First-principles data

Formula & System & Functional & IP [eV] \\
\hline
ilmenite CdSnO₃ & (112̄0) slab, thickness t = 5.5 Å & PBE0 & 7.92 \\
HfSeS & freestanding sheet & DFT (r2SCAN) & 6.29 \\